DFT results

Q: What does r2SCAN on r2SCAN+rVV10 geometries give for a surface Hf atom (bonded to 4 O and 2 F, and to N of the adsorbate; 1.0 Å below the adsorbate-free surface's top heavy atom) beside intact adsorbed aniline on fluorinated (001) surface of monoclinic HfO$_{2}$ with a bridging F coverage of 7.6 nm⁻² (surface concentration Γ = 0.95 nm⁻²) (remark: one of several forms of this termination; the surface is metastable, as it has a lower form)?
A: The Hf Bader charge (ground state) is 2.64 e and the q$_{Bader}$(Hf) with the core hole (hole charge included) is 2.79 e.